Calculated properties

Compound & Space group & Case & Functional & Remark & Result \\
\hline
PtGe$_2$ & Pnnm & V$_{\mathrm{Pt}}$ (q = 0), Pt-rich chemical potentials & DFT-r2SCAN & - & unrelaxed formation energy 3.11 eV; change of net moment 0.0 μB \\
In$_2$Ba$_4$O$_7$ & Cmcm & - & r2SCAN+rVV10 & - & layer thickness between outermost nuclei 11.26 Å; layer spacing in the crystal 13.91 Å; shortest contact between layers 3.56 Å \\
ε-Bi2O3 & Pccn & Bi vacancy & DFT-HSE06 & - & transition level above valence band (+3/+2) 0.54 eV; transition level below conduction band (+3/+2) 2.73 eV; transition level above valence band (+2/+1) 0.70 eV; transition level below conduction band (+2/+1) 2.57 eV; transition level above valence band (+1/0) 1.20 eV; transition level below conduction band (+1/0) 2.07 eV \\
rutile MgF$_2$ & P4$_2$/mnm & H$_{\mathrm{i}}$ & DFT-HSE06 & - & transition level above valence band (+1/-1) 6.76 eV; transition level below conduction band (+1/-1) 2.71 eV \\
Ba2PtO3 & Immm & (101) surface, ending in Ba over O, from the bulk band edges & DFT-r2SCAN & The ionisation energy lies outside the usual range, so it may be wrong & ionization potential 1.77 eV \\
Hf$_2$MgO$_5$ & Cmcm & O$_{\mathrm{i}}$ & DFT-HSE06 & - & transition level above valence band (+2/+1) 0.72 eV; transition level below conduction band (+2/+1) 5.73 eV; transition level above valence band (+1/0) 0.77 eV; transition level below conduction band (+1/0) 5.69 eV; transition level above valence band (0/-1) 3.32 eV; transition level below conduction band (0/-1) 3.13 eV \\
Pt$_5$Co$_3$ & Cmmm & (010) facet, Co$_2$Pt$_2$-terminated, with CoPt$_3$ beneath and, on the other side, CoPt$_3$-terminated, with Co$_2$Pt$_2$ beneath & DFT-r2SCAN & - & mean surface energy 2.14 J/m²; mean tensile surface stress averaged over directions 2.7 N/m \\
skutterudite CoAs$_3$ & - & N$_{\mathrm{As}}$, growth conditions most conducive to defect formation & r2SCAN with HSE06 band edges & - & formation energy with Fermi level at valence band top (charge +1) 4.26 eV; formation energy with Fermi level at valence band top (charge 0) 3.74 eV \\
InHgAsSe & R3m & Nd$_{\mathrm{Hg}}$ & r2SCAN+rVV10 with HSE06 band edges & 4f levels left out & transition level above valence band (+1/0) 0.20 eV; transition level below conduction band (+1/0) 0.00 eV \\
Cu0.25Ag0.75AlTe2 & I-42d & random alloy & r2SCAN+rVV10 & - & volume 29.4 Å³ per atom \\
ordered Cd$_{0.5}$Zn$_{0.5}$S & P$\bar{4}$m2 & V$_{\mathrm{S}}$ & r2SCAN with HSE06 band edges & further charges may be stable & zero phonon line (hole capture at charge +1) 1.44 eV; relaxation energy (hole capture at charge +1) 1.35 eV; mean phonon energy (hole capture at charge +1) 12 meV; lower bound on the Huang Rhys factor (hole capture at charge +1) 114.4; classical barrier to nonradiative capture (hole capture at charge +1) 0.00 eV \\
Ga$_2$Sr$_3$P$_4$ & C2/c & (110) facet, GaP-terminated, with Sr beneath, from the bulk band edges & DFT-HSE06 & - & ionization potential 3.92 eV \\